DFT results

tetragonal Ag4LaBa3 [No. 123], neutral native La interstitial, 32-atom cell, from the pure elements | PET-OMAD-S (machine-learned potential) | formation energy E_f 1.7 eV
orthorhombic Sn4C2PSe [No. 38] | HSE12 | calculated energy band gap 0.0 eV